First-principles data

With CCSD(T)//ωB97X-D3(BJ), we obtain for the gas-phase reaction e + Sb(SH) → Sb⁺ + SH + 2e (remark: not checked against measurements; an atom's spin-orbit lowering may be too small) a thermochemical threshold at 0 K of 10.94 eV.

Calculations on dissociative electron capture by gaseous WSCl2 to give WCl2⁻ and atomic sulfur with ωB97M-V//ωB97X-D3(BJ) (remark: not checked against measurements; a ground state's spin is unsure) yield a thermochemical threshold at 0 K of 3.30 eV.

Calculations on the process e⁻ + AlH(NH2) → AlH + NH2⁻ (dissociative attachment, gas phase) with r2SCAN-D4//ωB97X-D3(BJ) (remark: not checked against measurements) yield a thermochemical threshold at 0 K of 2.73 eV.

Calculations on the gas-phase ion-pair process e⁻ + Ir(PF3)3 → Ir(PF3)2⁺ + PF3⁻ + e⁻ with PBE0-D3(BJ)//ωB97X-D3(BJ) (remark: not checked against measurements) yield a thermochemical threshold at 0 K of 9.75 eV.

With B2GP-PLYP-D3(BJ)//ωB97X-D3(BJ), we obtain for the gas-phase dissociative electron attachment e⁻ + MoCl4(OMe) → MoCl3(OMe)⁻ + Cl (remark: not checked against measurements) a thermochemical threshold at 0 K of 0.29 eV.

With CCSD(T)//ωB97X-D3(BJ), we obtain for the gas-phase dissociative ionization e⁻ + SnMe(NH2) → Sn(NH2)⁺ + CH3 + 2 e⁻ (remark: not checked against measurements) a thermochemical threshold at 0 K of 9.07 eV.

With r2SCAN-D4//ωB97X-D3(BJ), we obtain for the gas-phase ion-pair formation e⁻ + SiMe2(OH) → SiMe(OH)⁺ + CH3⁻ + e⁻ (remark: not checked against measurements) a thermochemical threshold at 0 K of 10.37 eV.

Calculations on the gas-phase ion-pair formation e⁻ + MoEtCl3 → MoCl3⁻ + C2H5⁺ + e⁻ with B2GP-PLYP-D3(BJ)//ωB97X-D3(BJ) (remark: not checked against measurements) yield a thermochemical threshold at 0 K of 7.98 eV.